Formula	Symmetry	System	Method	Remark	Result	lab value
magnesium hexafluorotitanate	R-3	-	HSE	-	computed minimum direct band gap 7.05 eV	-
HfTe3	P21/m	-	r2SCAN+rVV10	-	modulus of elasticity in shear 20 GPa; modulus of elasticity in tension 50 GPa	-
Mg3Cd2In6	P-1	-	a learned potential, on slabs that it relaxed and DFT didn't	-	⟨γ⟩_Wulff (MLIP-relaxed slabs, not DFT-relaxed) 0.62 J m-2; fractional contribution of the dominant facet family to the Wulff surface area, using MLFF-relaxed rather than DFT-relaxed slabs 19 %; equilibrium crystal shape (ECS) flatness (slabs relaxed by ML potential, not DFT) 1.03; elongation of the equilibrium crystal shape from slabs relaxed with a machine-learned potential rather than DFT 1.02; Wulff shape sphericity (MLIP-relaxed slabs, no DFT relaxation) 0.93	-
InAlO2	R-3m	Ni_i	r²SCAN	may include the filling of a band	single-atom nickel binding energy in the host -2.35 eV	-
CaCu2SnSe4	I-42m	-	r²SCAN	-	mean atomic volume 25.8 A^3/atom	-
Ag4Hg3Sn2Se9	P1	-	r2SCAN+rVV10	-	mass density 6.79 g/cm³; energy relative to the most stable decomposition products 28 meV per atom; E_coh 2.81 eV atom⁻¹	-
Cd2SeS	Pna2_1	-	HSE	-	computed minimum direct band gap 1.84 eV; computed SOC-corrected band gap 1.76 eV; mass density 5.13 g/cm³; energy relative to the most stable decomposition products 3 meV per atom	-
Mn2ZnGa	P4/mmm	(1 1 1) slab	r²SCAN	on (111), next to Ga, Mn and Zn	DFT-r2SCAN reaction barrier for N2 dissociation starting from the free molecule and clean surface 1.89 eV; r2SCAN saddle-point energy for N2 dissociation 1.892 eV	-
InAsTe2	R-3m	-	r2SCAN+rVV10	-	net magnetic moment μ 0.00 μ_B/atom	-
lithium disilicate	Ccc2	(0 1 0) slab	r²SCAN	-	surface formation energy 0.49 J m-2	-
orthorhombic tin selenide	Pnma	-	vdW-DF3-opt2	-	ΔH_f -0.47 eV atom⁻¹	formation enthalpy -21.5 kcal/mol (298 K)
Sm2Mn12P7	P-6	-	r²SCAN	4f moments left out	largest atomic magnetic moment 3.80 μ_B; net magnetization 0.00 T; absolute spin polarisation at the Fermi level 0.00 %; min(E_non-FM) − E_FM -109 meV per magnetic atom	-